First-principles data

TiSn3Se8, ultrathin sheet, on the lattice of ZrSn3Se8 by LDA -> WF 5.89 eV
BaSrAgAs (F-43m, cubic) by HSE06 -> median optical transition energy E_med 1.367 eV
C8H6N2O2Se4 (P-1), +1.6% biaxial strain in the (100) plane by PET-OMAD-S+D3(BJ) (machine-learned potential) -> average volume per atom 11.9 A^3/atom
SrSn2Te3 (P-3m1, trigonal) by r2SCAN -> electron band mass 0.19 m_0
CeCoSi2 (Cmcm, orthorhombic) by r2SCAN -> density of states within about 0.2 eV of the Fermi energy 0.825 states/eV per atom
Fe2ZnSi (P4/mmm, tetragonal), +4.5% uniaxial strain along [001], other dimensions held by LDA -> M_orb for the most magnetic atomic species 0.043 μB
ordered AlTe0.5Se0.5 (P63mc, hexagonal) by PET-MAD-S 1.6+D3(BJ) (machine-learned potential) -> frequency of the lowest Γ-point optical mode (negative values denote imaginary frequencies) 19.54 cm^-1
Nb2Cu3 (P4/nmm, tetragonal) by PET-OMat-S (machine-learned potential) -> average volume per atom 14.5 A^3/atom
Nb2PtNi (P21/m, monoclinic) by PET-OMat-S (machine-learned potential) -> heat of formation -0.39 eV/atom
Cs3KRb2Te6 (Imm2, orthorhombic) by r2SCAN -> electron band mass 0.32 m_0
Na2LiCoH6 (P-3m1, trigonal) by LDA (remark: without LO-TO splitting) -> top zone-centre optical mode 1863 cm^-1
W4IrPt3 (Fmm2), -1.6% uniaxial strain along [010] by r2SCAN -> maximum distance from W to its first-shell neighbors 2.862 Å, average transverse strain 0.417 %
K2InH5 (P4/mmm, tetragonal) by PBEsol -> bulk modulus 18 GPa
Ti5CrMn6 (Immm, orthorhombic), -3% uniaxial strain along [010] by r2SCAN -> density of states within about 0.4 eV of the Fermi energy 0.922 states/eV per atom, E_strained − E_unstrained 12.79 meV atom⁻¹, longitudinal stress in uniaxial tension (+) or compression (−) -10.56 GPa
As4SiS8 (F-43m, cubic), at 4.5 GPa by r2SCAN -> average volume per atom 20.4 A^3/atom
FePt6Ni (P4/mmm, tetragonal), +1.5% biaxial strain in the (001) plane by PBEsol -> density of states within about 0.4 eV of the Fermi energy 1.258 states/eV per atom, spin polarization near the Fermi level -16.55 %, largest on-site spin moment 3.173 μB, E_strained − E_unstrained 5.697 meV atom⁻¹, average in-plane normal stress (+ tensile, − compressive) 4.073 GPa
CS2 (P42/mnm, tetragonal), at 2 GPa by LDA -> average volume per atom 19.8 A^3/atom
La2Au4Zn2AlGa (C222, orthorhombic) by HSE06 -> average volume per atom 21.2 A^3/atom
TiBr2Cl (Amm2, orthorhombic), +0.5% biaxial strain in the (100) plane by HSE06+D3 -> calculated E_gap 1.71 eV
Sc3Zn2In (P4/mmm) by HSE06 -> calculated E_gap 0.00 eV
Nb5CN4 (R-3m, rhombohedral) by r2SCAN -> average volume per atom 10.9 A^3/atom
Ni2Au3CuSn6 (P-31m), -0.5% biaxial strain in the (0001) plane by MACE-MPA-0 (machine-learned potential) -> average volume per atom 20.6 A^3/atom
Zr3InN2 (P63/mmc, hexagonal), at 4 GPa by PBEsol -> average volume per atom 14.9 A^3/atom
Y4H11F (Cm, monoclinic) by r²SCAN+D3(BJ) -> heat of formation -1.04 eV/atom